Calculated properties

Task: estimate the PBEsol+DMFT result for LaNiSnSi [Cmcm].
Answer: largest lasting moment of a d shell in the paramagnet 0.046 μB, largest instantaneous moment of a d shell 0.984 μB and mass enhancement of the quasiparticles 1.095

Task: estimate the PET-OMat-S (machine-learned potential) result for BiTl5Se4 [C2/m].
Answer: shear modulus (Hill average) 7.53 GPa, Young's modulus (Hill average) 18.72 GPa, Poisson's ratio (Hill average) 0.243, longitudinal speed of sound in a polycrystal 1.716 km/s, transverse speed of sound in a polycrystal 1.000 km/s and elastic Debye temperature 101.8 K

Task: estimate the revM06 result for a neutral O vacancy defect (VO) (4-fold site) in ReIn6O12 [R-3] (periodic cell with 38 atoms).
Answer: computed gap between filled and empty levels 3.113 eV, net spin moment of the cell 2 μB and largest spin moment on one atom 0.949 μB

Q: What does r²SCAN give for Co2GdB2(100) surface [I4/mmm] (8.8-Å-thick slab) (remark: doubtful)?
A: The density of states within about 0.2 eV of the Fermi level is 0.455 states/eV per atom, the spin polarisation near the Fermi level is -4.29 % and the largest spin moment on one atom is 7.202 μB.

Q: What does r²SCAN give for NiCrLa2O6 [R-3]?
A: The net magnetic moment is 0.40 μB/atom.

Task: estimate the MACE-MPA-0 (machine-learned potential) result for a neutral Ge vacancy in Sn2GeSi [Ama2] (32-atom cell, from the pure elements).
Answer: formation energy -0.08 eV

Task: estimate the r²SCAN result for Sn2Te5(010) surface [C2/m] (4.3-Å-thick slab).
Answer: ionization energy 5.10 eV

Task: estimate the r²SCAN result for PtBaSi3 [I4mm].
Answer: density of states within about 0.4 eV of the Fermi level 0.310 states/eV per atom

Q: What does HSE06 give for PdRb2H4(100) surface [I4/mmm] (6.0-Å-thick slab)?
A: The ionization energy is 5.28 eV.

Task: estimate the PET-OMat-S (machine-learned potential) result for YGeS [I4/mmm].
Answer: formation energy -1.36 eV/atom

Q: What does PBEsol give for Sr2TaNO3 [Cmcm]?
A: The volume is 14.6 Å³/atom.

Task: estimate the PBEsol result for LuCuPbSe3 [Cmcm].
Answer: volume 22.6 Å³/atom